{"formula": "I41/amd TiO2 (anatase) as a freestanding (101) slab 4 cation layers thick", "case": "(2×1) cell, 2 NH3(ads)/39 Å² on each side", "xc": "one-shot HSE06 on r2SCAN+rVV10 orbitals and geometries", "remark": "not checked against measurements; these methods wrongly put other TiO2 phases below rutile", "energy relative to bulk rutile (P42/mnm) and isolated NH3 at 0 K [meV per cation]": -102.1, "energy of the parent bulk crystal relative to bulk rutile (P42/mnm) [meV per cation]": -90.5}